Calculated properties

[r²SCAN+U+rVV10] PdMnRbBr5 (P21/m): volume = 30.2 Å³/atom
[r²SCAN+rVV10] ZnNaP (P4/nmm): lowest optical vibration at Γ = 118 cm⁻¹, highest vibration at Γ, with the longitudinal shift = 326 cm⁻¹
[r²SCAN+rVV10] BiAgRb2 (Cmcm): density = 5.25 g/cm³, energy above competing phases = -13 meV/atom, cohesive energy = 2.22 eV/atom
[DFT-r2SCAN] VO(AsO4) (Cc), no spin: formation energy = -1.85 eV/atom